DFT results

## (1 0 0)-oriented HfZrAlSi surface [Amm2]
DFT (PBEsol) results
γ_surf: 2.08 J/m2

## Mg4SnGeS6 [P-3m1]
HSE06+D3 results
volume per atom: 18.4 Å³ per atom

## (1 1 1)-oriented Ca6CuSn2N surface [Fm-3m]
DFT (r2SCAN) results
γ_surf: 0.67 J/m2

## Pd5AgHg2 [I4/mmm]
DFT (r2SCAN) results
density: 13.17 g/cm3
formation energy with respect to competing phases: 18 meV per atom
E_coh per atom: 3.20 eV per atom
density of states at the Fermi energy: 0.57 per eV per atom

## CaNb2O4 [Pbcm]
r²SCAN+rVV10 results
calculated Kane energy parameter of the lowest vertical band-to-band transition: 1.47 eV

## Mg2Si3O8 [C2/m]
DFT (r2SCAN) results
magnetization M: 0.00 μB per atom

## W2Si3O12 [P1]
DFT (r2SCAN) results
bulk modulus B0: 29 GPa

## CaPtRh2O6 [Cmmm]
DFT (r2SCAN) results
enthalpy of formation: -1.39 eV per atom

## Na6Mg3CrSi2O12 [P1]
r²SCAN+U, with HSE06's ε∞ results
maximum longitudinal piezoelectric voltage coefficient: 191.8 mV m/N
highest piezoelectric coupling k² for thickness-longitudinal vibration: 11.0 %
maximum thickness-shear mode (TSM) coupling k²: 20.2 %
maximum energy harvesting figure of merit e31,f²/ε: 15.8 GPa

## Ti2Nb2W3Si4N13 [P3m1]
DFT (r2SCAN) results
enthalpy of formation: -1.19 eV per atom

## NaC6 [P6/mmm], spin-orbit: if heavy
r²SCAN with the coupling to phonons results
γ (r2SCAN, with SOC correction if any): 6.83 mJ/(mol K²)

## (1 0 0)-oriented GaO surface [Pbca]
DFT (r2SCAN) results
γ_surf: 1.21 J/m2